At the r²SCAN level, the 119Sn Mössbauer parameters of SnIn6Ba2 (P-3m1, trigonal) shows an isomer shift (IS) at the Sn site relative to CaSnO3 or SnO2 of 2.19 mm/s, a nuclear quadrupole splitting of Sn of 0.17 mm/s, a Vzz at the Sn nucleus of -2.06 ×10²¹ V/m² and a quadrupole asymmetry parameter for tin of 0.00.

At the r²SCAN level, the 119Sn Mössbauer parameters of Sn2OClF (Cmme, orthorhombic) shows an isomer shift (IS) at the Sn site relative to CaSnO3 or SnO2 of 3.87 mm/s, a nuclear quadrupole splitting of Sn of 1.73 mm/s, a Vzz at the Sn nucleus of -19.8 ×10²¹ V/m² and a quadrupole asymmetry parameter for tin of 0.56.

According to r²SCAN, the 119Sn Mössbauer parameters of Sn2Al2Au6Ba (P-1, triclinic) has an isomer shift (IS) at the Sn site relative to CaSnO3 or SnO2 of 2.31 mm/s, a nuclear quadrupole splitting of Sn of 0.87 mm/s, a Vzz at the Sn nucleus of -9.89 ×10²¹ V/m² and a quadrupole asymmetry parameter for tin of 0.60.

According to r2SCAN+rVV10, the 119Sn Mössbauer parameters of Sn3PbTe4 (Pm-3m, cubic) has an isomer shift (IS) at the Sn site relative to CaSnO3 or SnO2 of 3.52 mm/s, a nuclear quadrupole splitting of Sn of 0.02 mm/s, a Vzz at the Sn nucleus of -0.197 ×10²¹ V/m² and a quadrupole asymmetry parameter for tin of 0.00.

According to r²SCAN, the 119Sn Mössbauer parameters of SnZn2Y5 (I4/mcm, tetragonal) has an isomer shift (IS) at the Sn site relative to CaSnO3 or SnO2 of 1.70 mm/s, a nuclear quadrupole splitting of Sn of 0.39 mm/s, a Vzz at the Sn nucleus of -4.73 ×10²¹ V/m² and a quadrupole asymmetry parameter for tin of 0.00.

At the r2SCAN+rVV10 level, the 119Sn Mössbauer parameters of SnGaAg2Te4 (Fmm2, orthorhombic) shows an isomer shift (IS) at the Sn site relative to CaSnO3 or SnO2 of 2.85 mm/s, a nuclear quadrupole splitting of Sn of 0.18 mm/s, a Vzz at the Sn nucleus of -2.12 ×10²¹ V/m² and a quadrupole asymmetry parameter for tin of 0.35.

At the r2SCAN+rVV10 level, the 119Sn Mössbauer parameters of SnCeLi2Br8 (P-1, triclinic) shows an isomer shift (IS) at the Sn site relative to CaSnO3 or SnO2 of 4.04 mm/s, a nuclear quadrupole splitting of Sn of 0.62 mm/s, a Vzz at the Sn nucleus of -6.83 ×10²¹ V/m² and a quadrupole asymmetry parameter for tin of 0.80.

According to r²SCAN, the 119Sn Mössbauer parameters of SnZn2Pt2RhY3 (Amm2, orthorhombic) has an isomer shift (IS) at the Sn site relative to CaSnO3 or SnO2 of 1.72 mm/s, a nuclear quadrupole splitting of Sn of -0.21 mm/s, a Vzz at the Sn nucleus of 2.17 ×10²¹ V/m² and a quadrupole asymmetry parameter for tin of 0.96.